First-principles data

K2AgAuTe2 [P-6m2]; r2SCAN+rVV10; root mean square atomic displacement (K, ∥ c, 298 K) 0.134 angstrom; rms displacement of K perpendicular to c at 298 K 0.150 angstrom; root mean square atomic displacement (Ag, ∥ c, 298 K) 0.175 angstrom; rms displacement of Ag perpendicular to c at 298 K 0.125 angstrom; root mean square atomic displacement (Au, ∥ c, 298 K) 0.146 angstrom; rms displacement of Au perpendicular to c at 298 K 0.130 angstrom